At the r²SCAN+SOC level, the (100) surface of SrCa₂Zn₂ (Cmmm, No. 65) (film 6.6 angstroms in thickness) (remark: doubtful) shows a density of electronic states g(E) within roughly 0.2 eV on either side of the Fermi level of 0.840 states/eV per atom.
According to r²SCAN+D3(BJ)-ATM, the (100) surface of Ti₂C (dititanium carbide) (Pnma, No. 62) (film 14.9 angstroms in thickness) has a density of electronic states g(E) within roughly 0.2 eV on either side of the Fermi level of 0.746 states/eV per atom.